Relaxed structures from a DFT study of C on Si's site at the C core of the basal 90° Shockley partial in SiC (P63mc)

They can include metastable forms and reference structures, such as a clean host or a free molecule. Learned potentials proposed many of the starting structures, and made any amorphous part.

The defect in the dipole's cell (C449Si447, charge -2), relaxed in r2SCAN:
896
Lattice="19.5304 -20.1947 -1.4829 17.7455 20.1947 1.5496 0 0 12.3107" pbc="T T T"
C 7.017 -2.973 -0.067
Si 5.339 -2.255 -0.087
C 19.114 -17.969 -0.008
Si 20.908 -17.346 -0.016
C 20.991 -15.451 0.002
C 15.696 -15.423 0.012
Si 17.465 -14.802 0.01
Si 22.782 -14.827 0.004
C 17.503 -12.906 0.023
C 22.819 -12.922 0.024
Si 15.737 -12.277 0.027
Si 21.044 -12.285 0.025
Si 26.395 -12.318 0.043
C 10.429 -10.418 0.031
C 15.736 -10.394 0.039
C 21.054 -10.39 0.038
C 26.403 -10.399 0.047
Si 13.961 -9.779 0.04
Si 19.272 -9.758 0.041
Si 24.622 -9.744 0.043
C 8.648 -7.952 0.01
Si 10.419 -7.356 0.042
C 31.817 -5.317 0.041
Si 6.938 -4.848 -0.021
Si 28.181 -4.553 0.044
C 33.747 -2.812 0.022
C 28.172 -2.587 0.033
Si 31.973 -2.142 0.021
C 13.938 -7.897 0.054
C 19.248 -7.861 0.054
C 24.617 -7.829 0.051
C 29.974 -7.823 0.052
Si 15.692 -7.254 0.059
Si 21.021 -7.227 0.054
Si 26.401 -7.167 0.053
C 10.412 -5.505 0.067
C 15.635 -5.367 0.078
C 20.962 -5.337 0.066
C 26.384 -5.251 0.058
Si 12.136 -4.815 0.081
Si 17.385 -4.723 0.075
Si 22.735 -4.686 0.065
C 12.084 -2.928 0.117
C 17.261 -2.831 0.089
C 22.607 -2.798 0.075
Si 15.467 -2.212 0.105
Si 20.784 -2.182 0.079
Si 26.206 -2.051 0.073
C 15.229 -0.328 0.13
C 20.546 -0.302 0.084
C 25.779 -0.223 0.12
Si 18.752 0.324 0.092
Si 24.02 0.36 0.091
Si 10.341 -2.368 0.193
Si 13.413 0.302 0.158
C 9.987 -0.468 0.626
C 8.389 -0.529 1.129
Si 7.909 -2.374 1.45
C 2.943 -0.319 1.431
Si 4.771 0.289 1.383
C 4.951 2.18 1.441
Si 6.792 2.757 1.445
Si 18.25 -17.334 1.534
C 23.665 -15.473 1.538
C 18.336 -15.44 1.546
Si 20.114 -14.812 1.545
Si 7.769 -7.352 1.543
C 7.783 -5.494 1.528
C 4.442 -2.878 1.46
Si 2.719 -2.215 1.467
C 34.899 -0.291 1.542
C 29.664 -0.184 1.501
Si 36.693 0.332 1.535
Si 31.424 0.381 1.532
C 6.829 4.666 1.496
C 12.207 9.775 1.549
Si 10.43 10.442 1.542
C 15.802 12.309 1.536
C 21.102 12.283 1.538
Si 17.586 12.932 1.534
Si 22.874 12.886 1.54
Si 12.242 12.98 1.534
C 17.648 14.824 1.518
C 22.913 14.764 1.52
Si 14.101 15.489 1.519
Si 19.438 15.451 1.512
C 19.562 17.348 1.485
Si 17.817 17.996 1.492
Si 14.833 -14.78 1.553
C 14.86 -12.893 1.564
C 20.155 -12.912 1.561
C 25.493 -12.95 1.575
Si 13.091 -12.277 1.566
Si 18.384 -12.282 1.564
Si 23.717 -12.294 1.567
C 13.088 -10.405 1.575
C 18.389 -10.392 1.577
C 23.728 -10.389 1.579
Si 11.312 -9.81 1.572
Si 16.612 -9.763 1.58
Si 21.944 -9.752 1.579
Si 27.294 -9.743 1.588
C 11.3 -7.944 1.581
C 16.585 -7.871 1.594
C 21.927 -7.85 1.591
C 27.297 -7.817 1.591
Si 13.049 -7.295 1.595
Si 18.349 -7.239 1.595
Si 23.708 -7.204 1.592
Si 29.08 -7.159 1.589
C 13.009 -5.417 1.617
C 18.287 -5.351 1.609
C 23.661 -5.309 1.601
C 29.094 -5.23 1.584
Si 9.544 -4.912 1.607
Si 14.736 -4.738 1.618
Si 20.048 -4.709 1.607
Si 30.927 -4.65 1.578
Si 25.444 -4.633 1.601
C 14.617 -2.833 1.641
C 19.919 -2.818 1.617
C 31.009 -2.758 1.565
C 25.34 -2.745 1.611
Si 18.113 -2.197 1.626
Si 34.676 -2.183 1.556
Si 23.479 -2.146 1.614
Si 29.212 -2.022 1.558
C 17.892 -0.312 1.634
C 23.175 -0.278 1.627
C 10.852 0.259 1.642
Si 21.397 0.337 1.622
C 10.583 1.883 1.626
C 15.931 2.207 1.627
C 21.238 2.231 1.607
C 31.597 2.276 1.551
C 26.428 2.382 1.598
Si 12.318 2.741 1.628
Si 17.698 2.839 1.613
Si 22.987 2.869 1.602
Si 33.362 2.879 1.551
Si 28.166 3.003 1.56
C 12.232 4.65 1.59
C 17.613 4.728 1.592
C 22.919 4.759 1.588
C 28.18 4.864 1.567
Si 8.638 5.266 1.557
Si 14.02 5.324 1.589
Si 19.381 5.364 1.587
Si 24.669 5.419 1.583
Si 29.948 5.442 1.566
C 8.642 7.206 1.551
C 13.99 7.234 1.57
C 19.339 7.258 1.572
C 24.643 7.296 1.575
C 29.956 7.318 1.575
Si 12.204 7.862 1.564
Si 17.561 7.88 1.57
Si 22.872 7.889 1.572
Si 28.18 7.913 1.575
C 17.552 9.771 1.555
C 22.858 9.765 1.561
Si 15.778 10.408 1.55
Si 21.092 10.395 1.555
Si 26.398 10.376 1.568
C 9.566 -3.081 1.67
Si 12.818 -2.224 1.662
C 12.402 -0.285 1.699
Si 16.084 0.314 1.654
Si 26.642 0.51 1.676
Si 7.517 0.193 2.763
C 5.632 -0.366 2.888
C 7.019 -2.979 2.998
Si 5.34 -2.256 2.985
Si 2.082 0.32 2.98
Si 28.8 0.53 3.026
C 7.705 2.084 2.97
C 2.252 2.212 2.999
Si 4.065 2.823 2.988
Si 5.938 5.327 3.035
C 16.905 17.362 3.036
C 19.114 -17.969 3.07
Si 20.908 -17.346 3.061
C 20.992 -15.451 3.079
C 15.696 -15.423 3.089
Si 17.465 -14.802 3.088
Si 22.782 -14.828 3.08
C 17.503 -12.906 3.101
C 22.819 -12.922 3.101
Si 15.737 -12.277 3.104
Si 21.045 -12.285 3.102
Si 26.396 -12.319 3.118
C 10.429 -10.418 3.108
C 15.736 -10.394 3.116
C 21.054 -10.39 3.116
C 26.403 -10.4 3.124
Si 13.961 -9.779 3.117
Si 19.272 -9.758 3.118
Si 24.623 -9.745 3.121
C 8.648 -7.953 3.087
C 13.937 -7.897 3.13
C 19.248 -7.861 3.131
C 24.617 -7.83 3.129
C 29.974 -7.823 3.129
Si 10.419 -7.356 3.12
Si 15.691 -7.253 3.134
Si 21.021 -7.227 3.132
Si 26.401 -7.167 3.13
C 10.409 -5.505 3.144
C 20.962 -5.337 3.143
C 26.384 -5.251 3.136
C 31.817 -5.317 3.119
Si 6.938 -4.853 3.051
Si 22.735 -4.686 3.142
Si 28.181 -4.553 3.122
C 33.747 -2.812 3.099
C 28.172 -2.587 3.111
Si 31.973 -2.142 3.098
C 32.265 -0.261 3.074
Si 34.047 0.347 3.081
C 34.217 2.241 3.088
C 23.856 2.257 3.142
C 29.011 2.398 3.092
Si 9.579 2.6 3.116
Si 20.354 2.85 3.145
Si 25.573 2.948 3.136
Si 30.764 2.933 3.092
C 9.549 4.572 3.094
C 14.934 4.711 3.133
C 20.272 4.738 3.128
C 25.546 4.823 3.123
C 30.817 4.816 3.103
Si 11.324 5.282 3.12
Si 16.71 5.355 3.127
Si 22.033 5.377 3.124
Si 27.303 5.454 3.109
C 11.313 7.21 3.102
C 16.671 7.253 3.11
C 21.995 7.266 3.112
C 27.295 7.322 3.113
Si 9.535 7.861 3.088
Si 14.885 7.872 3.106
Si 20.222 7.881 3.109
Si 25.521 7.904 3.113
C 9.539 9.785 3.08
C 14.883 9.771 3.091
C 20.208 9.767 3.095
C 25.512 9.77 3.107
Si 13.105 10.418 3.086
Si 18.44 10.403 3.091
Si 23.74 10.382 3.098
C 13.128 12.328 3.074
C 18.46 12.299 3.075
C 23.741 12.258 3.083
Si 14.92 12.947 3.072
Si 20.236 12.917 3.073
C 14.98 14.84 3.059
C 20.292 14.806 3.055
Si 22.072 15.42 3.051
Si 16.781 15.466 3.054
C 15.633 -5.366 3.15
Si 12.129 -4.804 3.158
Si 17.383 -4.722 3.15
C 12.063 -2.908 3.198
C 17.256 -2.829 3.163
C 22.607 -2.798 3.152
Si 10.296 -2.371 3.239
Si 15.457 -2.21 3.178
Si 20.783 -2.182 3.155
Si 26.206 -2.051 3.15
C 15.191 -0.327 3.183
C 20.544 -0.301 3.161
C 25.78 -0.223 3.198
Si 13.348 0.302 3.234
Si 18.75 0.324 3.167
Si 24.02 0.36 3.169
C 13.244 2.184 3.187
C 18.596 2.217 3.153
Si 15.019 2.821 3.164
C 9.822 -0.611 3.619
C 8.287 -0.571 4.222
C 4.444 -2.878 4.537
Si 7.879 -2.402 4.538
Si 2.72 -2.215 4.543
C 2.942 -0.32 4.508
Si 4.77 0.287 4.457
C 4.951 2.179 4.516
Si 6.793 2.758 4.519
Si 18.25 -17.334 4.612
C 23.666 -15.473 4.614
C 18.336 -15.44 4.624
Si 14.833 -14.78 4.631
Si 20.115 -14.812 4.622
C 14.86 -12.893 4.641
C 20.155 -12.912 4.638
Si 13.091 -12.277 4.643
Si 18.385 -12.282 4.642
Si 23.717 -12.294 4.644
Si 11.312 -9.809 4.65
Si 7.766 -7.354 4.62
C 7.777 -5.498 4.606
C 31.009 -2.758 4.643
Si 34.676 -2.183 4.634
Si 29.212 -2.022 4.636
C 34.899 -0.291 4.619
C 29.664 -0.185 4.579
Si 36.694 0.332 4.612
Si 31.424 0.381 4.61
C 31.597 2.276 4.628
Si 33.362 2.879 4.629
Si 28.166 3.002 4.638
C 6.83 4.667 4.569
C 28.18 4.864 4.644
Si 8.641 5.261 4.622
Si 29.948 5.442 4.644
C 8.644 7.203 4.622
C 13.993 7.24 4.648
C 19.339 7.258 4.65
Si 12.205 7.863 4.64
Si 17.56 7.88 4.647
Si 22.872 7.888 4.649
C 12.207 9.776 4.626
C 17.551 9.771 4.632
C 22.857 9.764 4.638
Si 10.43 10.442 4.618
Si 15.777 10.408 4.627
Si 21.091 10.394 4.632
Si 26.398 10.375 4.646
C 15.802 12.309 4.613
C 21.101 12.282 4.616
Si 17.586 12.932 4.611
Si 22.873 12.884 4.617
Si 12.242 12.98 4.611
C 17.648 14.823 4.595
C 22.911 14.762 4.597
Si 14.101 15.489 4.597
Si 19.438 15.451 4.589
C 19.562 17.348 4.563
Si 17.817 17.996 4.569
C 18.021 19.891 4.552
C 25.495 -12.948 4.652
C 13.088 -10.405 4.653
C 18.389 -10.392 4.654
C 23.728 -10.389 4.656
Si 16.612 -9.763 4.657
Si 21.944 -9.752 4.657
Si 27.293 -9.742 4.666
C 11.3 -7.944 4.659
C 16.584 -7.871 4.67
C 21.927 -7.849 4.668
C 27.297 -7.816 4.668
Si 13.049 -7.294 4.67
Si 18.349 -7.239 4.672
Si 23.707 -7.203 4.669
Si 29.08 -7.159 4.667
C 13.011 -5.416 4.691
C 18.286 -5.352 4.685
C 23.661 -5.309 4.678
C 29.094 -5.23 4.662
Si 9.539 -4.918 4.686
Si 14.744 -4.746 4.696
Si 20.048 -4.709 4.684
Si 30.927 -4.65 4.656
Si 25.444 -4.633 4.678
C 14.637 -2.853 4.72
C 19.918 -2.818 4.693
C 25.339 -2.745 4.689
Si 12.854 -2.25 4.745
Si 18.111 -2.198 4.7
Si 23.478 -2.146 4.691
C 17.883 -0.314 4.704
C 23.175 -0.278 4.704
Si 16.07 0.311 4.721
Si 21.397 0.336 4.698
C 10.517 2.078 4.722
C 15.93 2.204 4.704
C 21.238 2.231 4.685
C 26.428 2.382 4.675
Si 12.303 2.775 4.713
Si 17.696 2.837 4.69
Si 22.987 2.869 4.679
C 12.239 4.673 4.672
C 17.611 4.727 4.669
C 22.918 4.759 4.665
Si 14.022 5.334 4.668
Si 19.38 5.363 4.664
Si 24.669 5.418 4.661
C 24.643 7.296 4.653
C 29.956 7.318 4.653
Si 28.18 7.913 4.653
C 9.548 -3.093 4.751
C 12.554 -0.37 4.816
Si 26.641 0.51 4.754
Si 10.697 0.189 4.956
Si 7.487 0.198 5.844
C 5.62 -0.363 5.973
C 19.115 -17.969 6.148
Si 20.909 -17.346 6.139
Si 6.933 -4.858 6.133
C 7.006 -2.988 6.089
Si 5.333 -2.256 6.067
Si 2.083 0.319 6.058
Si 28.799 0.53 6.104
C 7.69 2.1 6.053
C 2.252 2.212 6.077
Si 4.065 2.824 6.064
Si 5.939 5.33 6.111
Si 14.921 12.947 6.15
C 14.98 14.84 6.137
C 20.292 14.806 6.132
Si 22.073 15.419 6.128
Si 16.781 15.466 6.132
C 16.905 17.362 6.114
C 20.992 -15.451 6.157
C 15.696 -15.423 6.167
Si 17.465 -14.802 6.166
Si 22.783 -14.827 6.158
C 17.503 -12.906 6.178
C 22.82 -12.921 6.179
Si 15.737 -12.277 6.182
Si 21.045 -12.285 6.18
Si 26.393 -12.312 6.198
C 10.429 -10.417 6.186
C 15.736 -10.394 6.193
C 21.054 -10.39 6.193
C 26.401 -10.396 6.202
Si 13.961 -9.779 6.194
Si 19.272 -9.758 6.196
Si 24.621 -9.743 6.198
C 8.647 -7.954 6.165
C 13.937 -7.897 6.207
C 19.247 -7.861 6.208
C 24.616 -7.828 6.207
C 29.973 -7.823 6.207
Si 10.418 -7.358 6.198
Si 15.692 -7.256 6.212
Si 21.021 -7.227 6.209
Si 26.401 -7.166 6.208
C 10.409 -5.508 6.223
C 15.637 -5.371 6.23
C 20.962 -5.337 6.22
C 26.383 -5.251 6.213
C 31.817 -5.317 6.196
Si 12.133 -4.814 6.236
Si 17.386 -4.724 6.228
Si 22.734 -4.686 6.219
Si 28.181 -4.553 6.2
C 17.264 -2.832 6.242
C 22.607 -2.798 6.229
C 33.747 -2.812 6.177
C 28.172 -2.587 6.188
Si 20.783 -2.183 6.231
Si 26.206 -2.051 6.228
Si 31.973 -2.142 6.176
C 20.542 -0.302 6.236
C 32.266 -0.261 6.152
Si 18.747 0.323 6.24
Si 34.047 0.347 6.158
Si 24.019 0.359 6.246
C 18.595 2.216 6.23
C 34.217 2.241 6.166
C 23.856 2.257 6.22
C 29.011 2.397 6.17
Si 9.546 2.687 6.21
Si 15.016 2.821 6.24
Si 20.353 2.849 6.222
Si 25.573 2.948 6.213
Si 30.764 2.933 6.17
C 9.533 4.62 6.189
C 14.935 4.712 6.211
C 20.272 4.738 6.206
C 25.545 4.823 6.2
C 30.817 4.816 6.18
Si 11.323 5.298 6.201
Si 16.711 5.355 6.205
Si 22.033 5.376 6.202
Si 27.303 5.454 6.187
C 11.313 7.22 6.182
C 16.671 7.253 6.188
C 21.995 7.266 6.19
C 27.295 7.323 6.19
Si 9.533 7.863 6.165
Si 14.886 7.875 6.184
Si 20.222 7.881 6.187
Si 25.521 7.903 6.19
C 9.538 9.786 6.156
C 14.883 9.773 6.169
C 20.208 9.766 6.173
C 25.512 9.77 6.185
Si 13.105 10.419 6.163
Si 18.44 10.403 6.168
Si 23.739 10.38 6.176
C 13.128 12.328 6.152
C 18.459 12.299 6.152
C 23.739 12.256 6.161
Si 20.236 12.917 6.151
C 12.074 -2.926 6.277
Si 10.309 -2.401 6.312
Si 15.471 -2.216 6.258
C 15.234 -0.331 6.279
C 25.779 -0.223 6.275
Si 13.414 0.283 6.327
C 13.242 2.175 6.26
C 9.884 -0.571 6.625
C 8.304 -0.559 7.282
Si 4.763 0.29 7.538
C 4.44 -2.878 7.619
Si 7.888 -2.393 7.611
Si 2.717 -2.215 7.623
C 2.94 -0.319 7.59
C 4.946 2.182 7.597
Si 6.784 2.766 7.599
C 19.563 17.348 7.64
Si 17.818 17.996 7.647
C 18.021 19.891 7.63
Si 18.25 -17.334 7.69
C 23.665 -15.472 7.694
C 18.336 -15.44 7.701
Si 14.833 -14.78 7.708
Si 20.115 -14.812 7.7
C 14.86 -12.892 7.719
C 20.156 -12.912 7.716
C 25.494 -12.946 7.731
Si 13.091 -12.276 7.721
Si 18.385 -12.282 7.719
Si 23.716 -12.293 7.723
C 13.088 -10.405 7.73
C 18.389 -10.392 7.732
C 23.727 -10.388 7.734
Si 11.312 -9.809 7.729
Si 16.612 -9.764 7.735
Si 21.943 -9.751 7.735
Si 27.293 -9.741 7.744
C 11.299 -7.943 7.739
C 16.585 -7.873 7.748
C 21.926 -7.849 7.746
C 27.297 -7.816 7.746
Si 7.767 -7.354 7.699
Si 13.05 -7.296 7.749
Si 18.349 -7.24 7.75
Si 23.707 -7.203 7.747
Si 29.08 -7.159 7.745
C 7.78 -5.496 7.686
C 29.094 -5.229 7.739
Si 30.927 -4.65 7.734
C 31.009 -2.758 7.72
Si 34.676 -2.183 7.712
Si 29.212 -2.022 7.714
C 34.9 -0.291 7.697
C 29.664 -0.184 7.657
Si 36.694 0.332 7.69
Si 31.424 0.381 7.688
C 31.597 2.276 7.706
Si 33.362 2.879 7.706
Si 28.166 3.002 7.716
C 6.826 4.675 7.651
C 12.239 4.675 7.748
C 17.613 4.728 7.747
C 22.918 4.759 7.743
C 28.18 4.864 7.722
Si 8.63 5.287 7.71
Si 14.023 5.335 7.745
Si 19.381 5.364 7.742
Si 24.669 5.418 7.738
Si 29.948 5.442 7.721
C 8.64 7.218 7.705
C 13.993 7.242 7.726
C 19.339 7.258 7.728
C 24.643 7.296 7.731
C 29.956 7.319 7.73
Si 12.206 7.868 7.718
Si 17.561 7.88 7.725
Si 22.872 7.888 7.727
Si 28.18 7.913 7.73
C 12.207 9.779 7.704
C 17.551 9.771 7.71
C 22.857 9.763 7.716
Si 10.429 10.443 7.696
Si 15.778 10.409 7.705
Si 21.091 10.393 7.71
Si 26.398 10.375 7.724
C 15.802 12.31 7.691
C 21.1 12.281 7.693
Si 17.586 12.932 7.689
Si 22.872 12.883 7.695
Si 12.242 12.98 7.689
C 17.649 14.824 7.673
C 22.908 14.759 7.676
Si 14.101 15.489 7.674
Si 19.438 15.451 7.667
C 13.014 -5.42 7.771
C 18.288 -5.353 7.763
C 23.661 -5.309 7.756
Si 9.54 -4.915 7.764
Si 14.747 -4.75 7.774
Si 20.05 -4.71 7.762
Si 25.444 -4.633 7.756
C 9.556 -3.084 7.832
C 14.643 -2.856 7.798
C 19.922 -2.819 7.772
C 25.339 -2.745 7.766
Si 12.861 -2.256 7.823
Si 18.117 -2.199 7.78
Si 23.478 -2.147 7.768
C 17.899 -0.314 7.787
C 23.174 -0.278 7.782
Si 16.096 0.311 7.806
Si 21.395 0.336 7.775
Si 26.641 0.51 7.831
C 10.513 2.087 7.796
C 15.933 2.205 7.781
C 21.238 2.23 7.762
C 26.428 2.382 7.753
Si 12.304 2.773 7.787
Si 17.698 2.838 7.767
Si 22.987 2.869 7.757
C 12.57 -0.373 7.898
Si 10.704 0.189 8.049
Si 7.496 0.206 8.923
C 5.628 -0.361 9.049
Si 5.337 -2.255 9.144
Si 2.083 0.32 9.139
C 7.692 2.105 9.129
Si 4.063 2.824 9.145
C 19.114 -17.969 9.226
Si 20.908 -17.346 9.217
C 20.991 -15.45 9.235
C 15.696 -15.423 9.245
Si 17.465 -14.802 9.243
Si 22.782 -14.827 9.237
C 8.648 -7.951 9.244
Si 6.937 -4.853 9.211
C 7.015 -2.979 9.165
C 32.265 -0.261 9.23
Si 34.047 0.347 9.236
Si 28.799 0.53 9.182
C 2.251 2.213 9.156
C 34.217 2.241 9.243
C 29.011 2.397 9.247
Si 30.764 2.933 9.247
Si 5.937 5.332 9.192
Si 9.533 7.866 9.246
C 9.538 9.788 9.236
C 14.883 9.773 9.247
Si 13.105 10.42 9.242
Si 18.44 10.403 9.246
C 13.128 12.329 9.23
C 18.459 12.299 9.23
C 23.74 12.257 9.239
Si 14.921 12.947 9.228
Si 20.236 12.917 9.229
C 14.98 14.84 9.215
C 20.292 14.806 9.211
Si 22.072 15.42 9.207
Si 16.781 15.466 9.21
C 16.906 17.363 9.191
C 17.503 -12.906 9.256
C 22.82 -12.921 9.257
Si 15.737 -12.277 9.26
Si 21.045 -12.285 9.258
Si 26.394 -12.315 9.278
C 10.429 -10.418 9.264
C 15.737 -10.394 9.271
C 21.053 -10.39 9.271
C 26.402 -10.398 9.28
Si 13.962 -9.78 9.272
Si 19.272 -9.758 9.274
Si 24.622 -9.744 9.276
C 13.938 -7.898 9.286
C 19.247 -7.861 9.287
C 24.616 -7.829 9.284
C 29.974 -7.823 9.285
Si 10.418 -7.353 9.278
Si 15.693 -7.257 9.29
Si 21.021 -7.227 9.287
Si 26.401 -7.166 9.286
C 10.408 -5.498 9.305
C 15.639 -5.372 9.308
C 20.962 -5.337 9.298
C 26.383 -5.251 9.291
C 31.817 -5.317 9.274
Si 12.136 -4.815 9.314
Si 17.388 -4.725 9.306
Si 22.735 -4.686 9.298
Si 28.181 -4.553 9.277
C 17.268 -2.833 9.32
C 22.607 -2.798 9.308
C 33.747 -2.812 9.255
C 28.171 -2.586 9.266
Si 15.477 -2.216 9.335
Si 20.784 -2.183 9.311
Si 26.206 -2.051 9.305
Si 31.973 -2.142 9.254
C 20.546 -0.302 9.317
Si 18.753 0.323 9.323
Si 24.019 0.359 9.324
C 13.247 2.176 9.334
C 18.597 2.217 9.308
C 23.856 2.257 9.297
Si 9.549 2.695 9.284
Si 15.021 2.823 9.316
Si 20.354 2.849 9.299
Si 25.573 2.948 9.291
C 9.533 4.626 9.267
C 14.936 4.714 9.288
C 20.273 4.738 9.283
C 25.545 4.823 9.278
C 30.817 4.816 9.258
Si 11.323 5.301 9.278
Si 16.712 5.356 9.283
Si 22.034 5.377 9.28
Si 27.303 5.454 9.264
C 11.313 7.222 9.259
C 16.672 7.254 9.266
C 21.995 7.266 9.268
C 27.295 7.323 9.268
Si 14.887 7.876 9.262
Si 20.222 7.881 9.265
Si 25.521 7.904 9.268
C 20.208 9.766 9.251
C 25.512 9.77 9.263
Si 23.74 10.381 9.254
C 12.08 -2.928 9.356
Si 10.319 -2.401 9.398
C 15.246 -0.33 9.357
C 25.779 -0.223 9.353
Si 13.429 0.284 9.401
C 9.898 -0.57 9.713
C 8.319 -0.552 10.358
Si 4.775 0.29 10.619
C 4.444 -2.876 10.696
Si 7.89 -2.384 10.69
Si 2.72 -2.214 10.701
C 2.947 -0.319 10.669
C 29.664 -0.184 10.734
C 4.949 2.181 10.676
Si 6.786 2.764 10.677
C 6.827 4.672 10.73
Si 19.438 15.451 10.745
C 19.562 17.348 10.72
Si 17.817 17.996 10.726
C 18.022 19.892 10.71
Si 18.249 -17.334 10.768
C 23.665 -15.473 10.772
C 18.336 -15.44 10.779
Si 14.833 -14.78 10.786
Si 20.114 -14.812 10.778
C 14.86 -12.893 10.797
C 20.155 -12.912 10.794
C 25.493 -12.949 10.809
Si 13.091 -12.276 10.799
Si 18.384 -12.282 10.797
Si 23.716 -12.294 10.801
C 13.088 -10.405 10.809
C 18.389 -10.392 10.81
C 23.728 -10.389 10.812
Si 11.312 -9.809 10.805
Si 16.612 -9.763 10.813
Si 21.944 -9.752 10.812
Si 27.293 -9.743 10.822
C 11.3 -7.944 10.815
C 16.584 -7.871 10.828
C 21.927 -7.849 10.824
C 27.297 -7.817 10.824
Si 7.77 -7.348 10.777
Si 13.051 -7.297 10.827
Si 18.349 -7.24 10.828
Si 23.707 -7.203 10.825
Si 29.08 -7.159 10.823
C 7.784 -5.487 10.764
C 13.015 -5.42 10.849
C 18.288 -5.352 10.843
C 23.661 -5.309 10.834
C 29.094 -5.229 10.817
Si 20.049 -4.71 10.841
Si 30.927 -4.65 10.812
Si 25.444 -4.633 10.834
C 31.009 -2.758 10.798
C 25.339 -2.745 10.844
Si 34.676 -2.183 10.789
Si 23.478 -2.147 10.847
Si 29.212 -2.022 10.791
C 34.899 -0.291 10.775
Si 36.693 0.333 10.768
Si 31.424 0.381 10.765
C 21.238 2.231 10.84
C 31.597 2.276 10.784
C 26.428 2.382 10.831
Si 17.701 2.839 10.845
Si 22.987 2.869 10.835
Si 33.362 2.879 10.784
Si 28.166 3.002 10.793
C 12.241 4.678 10.823
C 17.613 4.729 10.825
C 22.919 4.759 10.821
C 28.18 4.864 10.8
Si 8.634 5.275 10.794
Si 14.025 5.337 10.822
Si 19.382 5.364 10.82
Si 24.669 5.418 10.816
Si 29.948 5.442 10.799
C 8.642 7.211 10.787
C 13.994 7.242 10.803
C 19.339 7.259 10.805
C 24.643 7.296 10.808
C 29.956 7.319 10.808
Si 12.205 7.866 10.797
Si 17.561 7.881 10.803
Si 22.872 7.888 10.805
Si 28.18 7.913 10.808
C 12.207 9.778 10.783
C 17.551 9.772 10.788
C 22.858 9.765 10.794
Si 10.43 10.443 10.775
Si 15.777 10.409 10.784
Si 21.091 10.394 10.788
Si 26.398 10.376 10.802
C 15.802 12.309 10.769
C 21.102 12.282 10.771
Si 17.586 12.932 10.767
Si 22.874 12.885 10.773
Si 12.242 12.98 10.767
C 17.648 14.824 10.751
C 22.911 14.763 10.754
Si 14.101 15.489 10.752
Si 9.544 -4.9 10.851
Si 14.748 -4.749 10.851
C 9.564 -3.056 10.928
C 14.646 -2.855 10.874
C 19.921 -2.819 10.851
Si 12.868 -2.256 10.898
Si 18.116 -2.199 10.86
C 17.898 -0.314 10.868
C 23.175 -0.278 10.86
Si 16.093 0.313 10.887
Si 21.397 0.336 10.855
Si 26.641 0.51 10.908
C 10.525 2.09 10.861
C 15.936 2.206 10.857
Si 12.312 2.782 10.859
C 12.583 -0.371 10.965
Si 10.739 0.205 11.123
Si 7.521 0.203 12.009
C 5.645 -0.364 12.131
Si 2.082 0.32 12.215
C 7.697 2.099 12.203
C 2.252 2.213 12.234
Si 4.064 2.824 12.223
C 32.265 -0.261 12.307
Si 34.047 0.347 12.314
Si 28.8 0.53 12.26
C 34.217 2.241 12.321
C 29.011 2.398 12.325
Si 30.764 2.933 12.325
C 30.817 4.816 12.336
Si 5.937 5.329 12.271
Si 27.303 5.454 12.342
C 11.313 7.213 12.337
C 16.672 7.254 12.344
C 21.995 7.266 12.346
C 27.295 7.323 12.346
Si 9.534 7.863 12.325
Si 14.886 7.873 12.341
Si 20.223 7.881 12.342
Si 25.521 7.904 12.346
C 9.539 9.786 12.314
C 14.883 9.771 12.325
C 20.208 9.767 12.329
C 25.512 9.77 12.341
Si 13.105 10.419 12.32
Si 18.44 10.403 12.324
Si 23.741 10.383 12.331
C 13.128 12.328 12.308
C 18.46 12.299 12.308
C 23.742 12.26 12.316
Si 14.92 12.947 12.306
Si 20.236 12.917 12.307
C 14.98 14.84 12.293
C 20.293 14.806 12.288
Si 22.073 15.421 12.284
Si 16.781 15.466 12.287
C 16.905 17.362 12.269
C 13.257 2.183 12.402
C 18.596 2.218 12.386
C 23.856 2.257 12.375
Si 9.562 2.644 12.365
Si 15.027 2.826 12.391
Si 20.354 2.85 12.378
Si 25.573 2.948 12.369
C 9.542 4.595 12.354
C 14.937 4.714 12.365
C 20.273 4.738 12.361
C 25.546 4.823 12.356
Si 11.324 5.288 12.357
Si 16.713 5.356 12.361
Si 22.034 5.377 12.358
C 18.021 19.892 13.786
